Computed values

LAK ΔSCF on r2SCAN geometries run on amorphous InGaZnO4 of low density (5.53 g/cm³), In atom (neighbours O at 2.07, 2.09, 2.10, 2.14 and 2.20 Å; nearest metal In at 3.27 Å), defect-free, quenched sample 8 (remark: not checked against measurements; a learned potential made the glass) finished: In 3d XPS binding energy shift vs. the mean over In atoms in the defect-free film = -0.03 eV